Simulation summary

With r²SCAN+rVV10, we obtain for the reaction C2H2(g) → C2H2* (addition to dangling bonds; one C atom bonds to each site) at two top atoms that face each other across a trough (bare Ge and bare Ge) on hydrogen-passivated silicon (110) surface outside the reaction site (1.25 nm² supercell) a TS bond distance C-Ge, shorter of the two bonds formed in the reaction of 2.66 Å, a TS bond distance C-Ge, longer of the two bonds formed in the reaction of 4.55 Å and a lower bound on the imaginary mode frequency at the first-order saddle point of 193 1/cm.